When interstitial hydrogen near the SiO2-on-Si0.75Ge0.25(110) interface, Si0.75Ge0.25 strained to Si (depth 0.1 Å in Si0.75Ge0.25 (interface 2), 2-fold Si coordination for q = +1, 1-fold for q = -1) is calculated with r2SCAN (remark: one site in one model; its depth differs with its charge; the same calculation in HSE06 missed its lab check), the U_eff (q = 0) is -0.30 eV.
When interstitial oxygen in amorphous indium gallium zinc oxide (In:Ga:Zn = 5:1:3) (site of a peroxide dumbbell at defect charge 0, one O lying 1.97 Å from Zn and 2.35 Å from In, its partner 2.11 and 2.16 Å from two In atoms) is calculated with HISS (remark: a learned potential made the glass; not checked against measurements, and a related check on crystals missed; a single hole may be bound too weakly; one site in one model), the effective correlation energy U is -0.46 eV.
When an N vacancy near the interface of Si3N4 on Si(001) (2.1 Å into the amorphous Si3N4 from interface 1, at a site bonded to 3 Si) is calculated with HISS (remark: one site in one model; the same calculation in HSE06 missed its lab check), the U_eff (q = 0) is 0.96 eV.
We ran HSE06 (relaxed in HSE06) on nitrogen substituting for oxygen in amorphous InGaZnO4 (on O site, pre-defect bond distances to Ga/Zn/In = 1.89/1.95/2.12 Å) (remark: a learned potential made the glass; not checked against measurements, and a related check on crystals missed; one site in one model; includes a lasting rearrangement of the glass) and found that its effective correlation energy U is 0.01 eV.
When nitrogen substituting for oxygen in amorphous gallium zinc oxide with Ga:Zn = 5:1 (site: O, original bonds: O–Ga 1.79 Å, O–Ga 1.88 Å, O–Ga 1.91 Å) is calculated with HISS (remark: a learned potential made the glass; not checked against measurements, and a related check on crystals missed; a single hole may be bound too weakly; one site in one model), the effective correlation energy U is 0.47 eV.
We ran HISS on an interstitial O2 molecule in amorphous Ga-Zn oxide (Ga:Zn = 1:5) (mean over sites beside voids) (remark: a learned potential made the glass; not checked against measurements, and a related check on crystals missed) and found that its effective correlation energy U is 0.29 eV.
We ran r2SCAN on H_i near the Al2O3/GaN(0001) interface (0.8 Å into GaN from interface 2, N face (000-1) of GaN against Al2O3, bonded to 1 N at charge +1 and to 3 Al at charge -1) (remark: one site in one model; the H stays a proton, with its electrons on the stack's own atoms; its depth differs with its charge; the same calculation in HSE06 missed its lab check) and found that its U_eff (q = 0) is -3.06 eV.
When interstitial oxygen in amorphous indium gallium zinc oxide (In:Ga:Zn = 3:1:1) (site that forms a peroxide in charge state 0, with one O bonded to Ga at 2.08 Å and In at 2.11 Å and the other to In at 2.18, 2.24 and 2.43 Å) is calculated with HISS (remark: a learned potential made the glass; not checked against measurements, and a related check on crystals missed; a single hole may be bound too weakly; one site in one model; a lower form of another sort isn't counted), the effective correlation energy U is -0.30 eV.
We ran HSE06 on N on O's site in amorphous In-Ga-Zn oxide (In:Ga:Zn = 1:3:2) (at an O site originally bonded to Ga at 1.82 Å, Zn at 1.99 Å, Zn at 2.00 Å, Zn at 2.02 Å) (remark: a learned potential made the glass; not checked against measurements, and a related check on crystals missed; a single hole may be bound too weakly; one site in one model) and found that its effective correlation energy U is -0.32 eV.
We ran r2SCAN on the hydrogen interstitial (H_i) in the vicinity of the SiO2–4H-SiC(1-100) interface (1.8 Å inside a-SiO2 from interface 1, O coordination number 1 (q = +1) and 1 (q = -1)) (remark: one site in one model; the H stays a proton, with its electrons on the stack's own atoms; the same calculation in HSE06 missed its lab check) and found that its U_eff (q = 0) is 0.29 eV.
When O interstitial in amorphous In-Zn-O (In:Zn = 5:1) (at a site where it rests at charge 0 as a peroxide ion, with O bonded to Zn at 2.05 Å, In at 2.30 Å, In at 2.37 Å, and O bonded to In at 2.12 Å, In at 2.23 Å, In at 2.39 Å) is calculated with HSE06 (relaxed in HSE06) (remark: a learned potential made the glass; not checked against measurements, and a related check on crystals missed; one site in one model; includes a lasting rearrangement of the glass), the effective correlation energy U is 0.64 eV.
We ran TASK on a Si dangling bond (backed by two Si and one O) near the interface of HfO2/SiO2 on Si(001) (model 2) (0.6 Å into the Si from interface 1, the upper (001) face of Si against SiO2) (remark: one site in one model; the same calculation in HSE06 failed its lab check) and found that its U_eff (q = 0) is 0.99 eV.
We ran HISS on a Si vacancy near the interface of HfO2/SiO2 on Si0.75Ge0.25(001) strained to Si (1.7 Å into the Si0.75Ge0.25 from interface 1, the upper (001) face of Si0.75Ge0.25 against SiO2, at a site bonded to 1 Ge + 3 Si) (remark: one site in one model; a nearby site is lower; a lower state of another sort isn't counted; includes a wider rearrangement of the stack; the same calculation in HSE06 missed its lab check) and found that its U_eff (q = 0) is 0.68 eV.
When nitrogen substituting for oxygen in amorphous indium zinc oxide with In:Zn = 1:5 (at an O site with original Zn–O bond lengths of 1.93, 1.99, 2.04 and 2.07 Å) is calculated with DD-PBE0 (remark: a learned potential made the glass; not checked against measurements, and a related check on crystals missed; a single hole may be bound too weakly; one site in one model), the effective correlation energy U is -0.43 eV.
We ran HSE06 on interstitial oxygen in amorphous indium gallium zinc oxide (In:Ga:Zn = 2:1:1) (site that forms a peroxide in charge state 0, with one O bonded to Ga at 2.01 Å and In at 2.18 Å and the other to In at 2.20, 2.21 and 2.60 Å) (remark: a learned potential made the glass; not checked against measurements, and a related check on crystals missed; a single hole may be bound too weakly; one site in one model) and found that its effective correlation energy U is -0.51 eV.
When H_i point defect near the interface of a-Al2O3 on a-SiO2 (distance to interface 1 = 5.1 Å, in a-SiO2, CN(O) = 1 at q = +1, CN(Si) = 1 at q = -1) is calculated with HSE06 (remark: one site in one model; its depth differs with its charge; this method missed its lab check), the U_eff (q = 0) is -2.61 eV.
We ran HSE06 on the O-site N dopant in amorphous InGaZnO (In/Ga/Zn = 2/1/2) (at an O site with original Zn–O bonds of 2.03 and 2.08 Å and In–O bonds of 2.11 and 2.25 Å) (remark: a learned potential made the glass; not checked against measurements, and a related check on crystals missed; a single hole may be bound too weakly; one site in one model) and found that its effective correlation energy U is -0.10 eV.
When O_i point defect near the interface of a-HfO2 on a-InGaZn4O7 (1.9 Å deep in the a-HfO2 layer measured from interface 1, with bonds to 2 Hf and 1 O when charged +2, and to 4 Hf when charged -2) is calculated with HISS (remark: one site in one model; the same calculation in HSE06 missed its lab check), the U_eff (q = 0) is 1.03 eV and the U_eff (q = -1) is -0.77 eV.
We ran DD-PBE0 on an O-O dimer formed by self-trapped holes (peroxide, defect charge +2) in a-Ga2O3 (on atoms within a few Å of an O site at the VBM, initial O–Ga bond lengths 1.78, 1.92 and 1.94 Å) (remark: a learned potential made the glass; not checked against measurements, and a related check on crystals missed; a single hole may be bound too weakly; one site in one model; a lower form of another sort isn't counted) and found that its effective correlation energy U is -1.49 eV.
When nitrogen substituting for oxygen in amorphous indium gallium oxide with In:Ga = 1:1 (at an O site with original Ga–O bonds of 1.98 and 2.04 Å and In–O bonds of 2.16 and 2.54 Å) is calculated with HISS (remark: a learned potential made the glass; not checked against measurements, and a related check on crystals missed; a single hole may be bound too weakly; one site in one model), the effective correlation energy U is -0.29 eV.
We ran TASK on interstitial H near the interface of amorphous HfO2 on amorphous Al2O3 (4.6 Å into the amorphous Al2O3 from interface 2, bonded to 1 O at charge +1, bonded to 2 Al at charge -1) (remark: one site in one model; the same calculation in HSE06 missed its lab check) and found that its U_eff (q = 0) is -3.26 eV.
When O-vacancy defect near the interface of an amorphous SiO2 film on amorphous InGaZnO4 (model #2) (5.2 Å deep in the a-InGaZnO4 layer measured from interface 1, bonded to 1 Ga, 1 In and 2 Zn) is calculated with HISS (remark: one site in one model; a nearby site is lower; a lower state of another sort isn't counted; not converged with the cell's size; a lower structure may be missing; the same calculation in HSE06 missed its lab check), the U_eff (q = +1) is -1.00 eV.
When a peroxide defect formed by hole self-trapping (charge state +2) in amorphous In-Ga-Zn-O (In:Ga:Zn = 1:3:6) (within a few Å of an O site at the valence band maximum, originally coordinated to four Zn atoms at 1.93, 2.02, 2.03 and 2.13 Å) is calculated with DD-PBE0 (remark: a learned potential made the glass; not checked against measurements, and a related check on crystals missed; a single hole may be bound too weakly; one site in one model; includes a lasting rearrangement of the glass; a lower form of another sort isn't counted), the effective correlation energy U is -0.91 eV.
We ran HSE06 on a Si dangling bond (backed by two Si and one Ge, a model of the Pb1 centre) near the interface of SiO2 on biaxially strained Si0.5Ge0.5(001) (in-plane lattice constant of Si) (1.0 Å from interface 1 on the Si0.5Ge0.5 side) (remark: one site in one model; this method failed its lab check on Si and SiC) and found that its U_eff (q = 0) is 0.86 eV.
When an O vacancy near the interface of amorphous Al2O3 on amorphous In3GaZn2O8 (2.8 Å into the amorphous In3GaZn2O8 from interface 2, at a site bonded to 1 Ga + 1 In + 1 Zn) is calculated with HSE06 (remark: one site in one model; includes a wider rearrangement of the stack; not converged with the cell's size; a lower structure may be missing; this method missed its lab check), the U_eff (q = +1) is -0.95 eV.
We ran r2SCAN on a Ga dangling bond (backed by three N) near the interface of SiO2 on the polar faces of Al0.25Ga0.75N (0.6 Å into the Al0.25Ga0.75N from interface 1, the metal face, (0001), of Al0.25Ga0.75N against SiO2) (remark: one site in one model; the same calculation in HSE06 failed its lab check on Si and SiC) and found that its U_eff (q = 0) is 0.75 eV.
When hydrogen at an interstitial site near the junction of orthorhombic-phase Hf0.5Zr0.5O2(100) and amorphous SiO2 (depth of 2.8 Å in amorphous SiO2 from interface 2, 1 O neighbor(s) in charge state +1, 1 Si and 1 Zr neighbor(s) in charge state -1) is calculated with TASK (remark: one site in one model; its depth differs with its charge; the same calculation in HSE06 missed its lab check), the U_eff (q = 0) is -2.22 eV.
When interstitial oxygen in amorphous indium gallium zinc oxide (In:Ga:Zn = 5:1:6) (site of a peroxide dumbbell at defect charge 0, one O lying 1.88 Å from Ga and 1.98 Å from Zn, its partner 1.98 and 2.01 Å from two Zn atoms) is calculated with HSE06 (relaxed in HSE06) (remark: a learned potential made the glass; not checked against measurements, and a related check on crystals missed; one site in one model; includes a lasting rearrangement of the glass), the effective correlation energy U is -0.86 eV.
We ran r2SCAN on O vacancy in the vicinity of the a-Al2O3/a-ZrO2 interface (distance to interface 2 = 0.5 Å, in a-Al2O3, nearest neighbors 2 × Al, 1 × Zr) (remark: one site in one model; a nearby site is lower; a lower state of another sort isn't counted; a lower structure may be missing; the same calculation in HSE06 missed its lab check) and found that its U_eff (q = +1) is 0.21 eV.
We ran DD-PBE0 on an interstitial O2 molecule in amorphous In2O3 (at a site beside a void where it rests at charge 0 as a triplet O2 molecule, with O bonded to no metal, and O bonded to no metal) (remark: a learned potential made the glass; not checked against measurements, and a related check on crystals missed; one site in one model; includes a lasting rearrangement of the glass) and found that its effective correlation energy U is -0.50 eV.
When H_i near the Si3N4/GaN interfaces (polar faces of GaN) (0.0 Å into the amorphous Si3N4 from interface 2, the N face, (000-1), of GaN against Si3N4, bonded to 1 N at charge +1, bonded to 1 N at charge -1) is calculated with HSE06 (remark: one site in one model; the defect moves or rebonds away from this site; the H stays a proton, with its electrons on the stack's own atoms; this method missed its lab check), the U_eff (q = 0) is -2.52 eV.
We ran HISS on the O-site N dopant in amorphous InGaZnO (In/Ga/Zn = 2/2/1) (3-fold O site, pre-defect distances 1.83/1.87 Å to Ga and 2.19 Å to In) (remark: a learned potential made the glass; not checked against measurements, and a related check on crystals missed; a single hole may be bound too weakly; one site in one model) and found that its effective correlation energy U is 0.57 eV.